amorphous InGaZnO4 of low density (4.75 g/cm³), O atom (bonded to 2 Ga and 1 Zn; 3.02 Å from the defect) at an O vacancy holding two H (charge +2; as one H on metal and a hydroxyl; the missing O was bonded to 2 In and 1 Ga; nearest metals Ga at 1.7 Å, In at 2.0 Å, In at 2.4 Å, Ga at 3.3 Å and Zn at 3.8 Å)
functional: r2SCAN
remark: not checked against measurements; a learned potential made the glass; without the cell's charged background, about 0.2 eV higher per unit of positive charge; with the core hole its sign may differ
initial-state O 1s binding-energy shift (relative to its element's mean in the defect-free film): 0.08 eV
initial-state O 1s binding-energy shift (relative to the same atom without the defect): 0.14 eV